First-principles data

When HfSiO4 (hafnon (zircon structure), I41/amd) is measured, the formation enthalpy is -2050.6 kJ/mol (298 K, drop solution calorimetry). According to AM05, HfSiO4 (P-4m2) has an E_form of -2.68 eV atom⁻¹.